VAuGa in P21/m, No. 11
functional: DFT-r2SCAN
volume: 15.6 Å3/atom

Tl2CaPbI6 in R3, No. 146
functional: r²SCAN+rVV10
volume: 43.8 Å3/atom

Pd3PtAs2 in Cmc21
functional: DFT-r2SCAN
volume: 15.9 Å3/atom

Sc6Al2N in Fm-3m
functional: DFT-r2SCAN
volume: 19.4 Å3/atom

AmHg2Cd in Fm-3m
functional: DFT-r2SCAN
volume: 24.4 Å3/atom

CaMg3Ta2N6 in C2/m, No. 12
functional: DFT-r2SCAN
volume: 11.3 Å3/atom

La3AgGeTe7 in P63, No. 173
functional: r²SCAN+rVV10
volume: 31.7 Å3/atom

BaSrZnTe3 in Pnma
functional: r²SCAN+rVV10
volume: 34.3 Å3/atom